Simulation summary

| Crystal | Symmetry | Case | Functional | Remark | Result |
|---|---|---|---|---|---|
| SrAg4 | I4/mmm | neutral Ag vacancy (5-fold site), 25-atom cell, Ag-rich | WC | doubtful: it includes the strain energy of another functional's geometry | formation energy 0.75 eV |
| Cr5B2P | No. 69 | - | DFT-HSE06 | - | density of states within about 0.4 eV of the Fermi level 0.586 states/eV per atom |
| (100) RhZn8 surface | No. 139 | thickness t = 8.2 Å | r2SCAN-L | - | work function 3.91 eV |
| Mg3Zn3S5Se | No. 8 | - | DFT-r2SCAN | - | hole mass (harmonic mean over directions) 0.538 m_e |